1. tetragonal TaNbN (P4/nmm, no. 129), (100) surface, thickness t = 4.7 Å: PET-OMat-S (machine-learned potential) E_surf 2.15 J/m^2
2. ZnTe, (110) surface, thickness t = 17.2 Å: bond-order (force field) E_surf 0.74 J/m^2; vs measured: surface energy 0.56 J/m² ((110) face, fracture energy, fracture experiments)